## wurtzite ZnTe in P6₃mc, #186, [11̄00], [112̄0] shear strain component = +5.4%
PBEsol results
E(ε) − E(0): 5.962 meV/atom
shearing stress: 1.258 GPa